- MgCr2V2S8 [No. 44]: r²SCAN μ_Cr 2.71 μB, μ_V 1.18 μB
- NaNpTiO5 [No. 15]: r²SCAN μ_Np 1.79 μB
- K2Co3AcF12 [R-3]: r2SCAN+U μ_Co 2.83 μB
- Cs2MnO4 [No. 62]: r2SCAN+U μ_Mn 0.82 μB